Calculated properties

| Crystal | Symmetry | Case | Method | Remark | Result |
|---|---|---|---|---|---|
| lead iron tantalate | Fm-3m | spins ferromagnetic | DFT-r2SCAN | - | a-axis lattice constant 8.000 Å; ρ 9.692 g/cm³; average distance from each atom to its closest neighbor 2.156 Å |
| ordered Ti$_{0.5}$Hf$_{0.5}$O$_{2}$ | Cmmm | - | DFT-PBEsol | without LO-TO splitting | ω$_{max}$(Γ) 800 cm-1 |